According to DFT-r2SCAN, orthorhombic NiCoMg in Amm2 has a shear modulus of 61 GPa and a modulus of elasticity in tension of 159 GPa.

According to Boltzmann equation in r2SCAN+U, GdCrO3 in Pnma (remark: without scattering by spins) has a ratio of κph along the most conductive direction to that along the least conductive (300 K, Boltzmann equation, r²SCAN+U) of 1.06, a smallest principal value of the lattice thermal conductivity tensor at 300 K from the Boltzmann transport equation with r²SCAN+U of 9.11 W/m-K and a mean phonon thermal conductivity κph at 300 K calculated using r2SCAN with a Hubbard U correction of 9.46 W/m-K.

According to r2SCAN, with independent particles, cubic SnLa₃O in Pm-3m has a k_film(193 nm) of 1.75, an index of refraction of the film at 193 nm of 0.92 and a layer thickness d (OD = 3, λ = 193 nm) of 65 nm.

According to DFT-r2SCAN, orthorhombic Fe₃B in Pnma has a B0 of 210 GPa.

According to DFT-r2SCAN, orthorhombic CaAlO₄B in Cccm (spin-restricted) has a heat of formation of -3.14 eV atom⁻¹.

According to DD-RSH-CAM with spin-orbit coupling, Ra5Ta4O15 in P-3m1 has a theoretical Eg of 5.54 eV.

At the DFT-r2SCAN level, tetragonal MnBaAsF in P4/nmm shows a magnetic moment per atom of 0.00 Bohr magnetons per atom.

According to r2SCAN+D4, trigonal Bi₄GeSe₄ in P-3m1 has a planar-surface αs of 47 %, a plasmonic FOM (−Re ε/Im ε) at 633 nm of 0.00, a reflectance (633 nm) of 53 % and a polarization-dependent reflectance difference (633 nm) of 6 points.

According to r2SCAN+rVV10, orthorhombic KGe₃As₃ in Pnma has a lattice thermal conductivity along the most conductive direction at 300 K (BTE, r2SCAN) of 5.53 W/m-K and a ΔκL/κL from natural to isotopically pure composition (r2SCAN+vdW, 300 K) of 3.65 %.

According to r2SCAN+rVV10, tetragonal Pr₄AsSe₃ in I4/mmm (remark: 4f moments left out) has a magnetic moment per atom of 0.00 Bohr magnetons per atom.

At the DFT-r2SCAN level, the (10-10) surface of Ag2InGaO4 in P-3m1 shows an ionization potential of 5.63 eV.

According to DFT-PBEsol, BaSr8Ca4 in I4/m has a magnetic moment per atom of 0.00 Bohr magnetons per atom.

At the r2SCAN+U level, monoclinic SnNiF₄ in C2/c shows a heat of formation of -2.34 eV atom⁻¹.

According to DFT-PBEsol, monoclinic Pd₅Se₂ in C2/c has a phonon-limited electrical resistivity at 300 K in the lowest-resistivity direction of 91.10 uOhm cm, an electrical resistivity anisotropy ratio (max/min) of 1.14, a Ziman resistivity ρe-ph at T = 77 K of 19.79 uOhm cm, a temperature coefficient of resistivity (TCR) due to electron-phonon scattering at 300 K of 0.346 % per K, a Drude scattering time τ at 300 K of 7.2 fs and a DFT-PBEsol intraband plasma frequency of 2.64 eV.

At the DFT-r2SCAN level, the (10-1) surface plane of monoclinic GaZn₃Li in P2₁/m shows a γ_surf of 0.61 J m-2.

At the DFT-r2SCAN level, monoclinic ZrGeSi in C2/c shows a mass density of 6.13 g cm⁻³, a ΔE vs. competing phases of 136 meV/atom, a cohesive energy Ec of 5.26 eV atom⁻¹ and a DOS at EF of 0.32 per eV per atom.

According to HSE06, with r2SCAN's spin-orbit correction, Cs2Te in Pnma has a theoretical bandgap of the photodiode absorber of 2.67 eV.

At the Boltzmann equation in r2SCAN level, orthorhombic AuCuS in Pbcm (temperature: 300) shows a r2SCAN BTE mode-averaged phonon linewidth normalized by frequency at 300 K of 14.18 %.

According to r2SCAN, intrinsic part, bands filled at 300 K, rhombohedral LiSb₂Te₄ in R-3m has an unconventional spin Hall conductivity (r²SCAN, spin polarisation along the spin flow) of 30 ħ/e S/cm and a spin-Hall conductivity (SHC) at the r²SCAN level of 141 ħ/e S/cm.

According to r2SCAN+rVV10, orthorhombic ordered ZnSe₀.₂₅S₀.₇₅ in Pmn2₁ has a volume per atom of 20.1 A^3/atom.

According to HSE06+D3, orthorhombic Au₂Se₃O₁₀ in Cmc2₁ has a theoretical Eg^dir of 2.89 eV, a theoretical electronic band gap Eg with SOC included of 2.84 eV, a mass density of 5.98 g cm⁻³ and a ΔE vs. competing phases of 24 meV/atom.

At the DFT-HSE06 level, cubic Mn₄Cu₃SrO₁₂ in Im-3 shows a τ_4ph⁻¹/τ_tot⁻¹ for heat-carrying phonons at T = 300 K (HSE06, Boltzmann equation) of 2.7 %.

At the r2SCAN, harmonic level, velikite (SnHgCu₂S₄) shows a maximum phonon frequency (r2SCAN) of 351 cm^-1, a minimum r2SCAN phonon frequency at cell-doubling zone-boundary points (negative if imaginary) of 32 cm^-1, an upper-to-lower edge frequency ratio of the lowest phonon band gap (r2SCAN, 1 if no gap) of 1.54, a square root of the one-axis MSD of tin atoms at 0 K calculated with the r²SCAN functional of 0.0386 Å, a Sn phonon band center from r2SCAN of 139 cm^-1 and a r²SCAN average force constant of tin of 199 N/m.

According to r2SCAN's bands fitted to HSE06's (with spin-orbit coupling), monoclinic W₂GaNaO₈ in C2/c (temperature: 900, bands: hse06, carriers: electrons, doping: 19) has an Eg of the adopted band structure in HSE06 with spin-orbit interaction of 4.63 eV.